DFT results

We ran PET-OMat-S (machine-learned potential) on tetragonal Ag₃AuGeSb₃ [P4/mmm, #123] (remark: doubtful: the cell and its end members may not have kept one structure) and found that its energy relative to the composition-weighted average of Au₄GeSb₃ and Ag₄GeSb₃ in their Pm3̄m forms is 5.554 meV atom⁻¹.
When AgAu3GeSb3 [Pm-3m] is calculated with r²SCAN (remark: doubtful: the cell and its end members may not have kept one structure), the energy relative to the composition-weighted average of Au₄GeSb₃ and Ag₄GeSb₃ in their Pm3̄m forms is 3.101 meV atom⁻¹.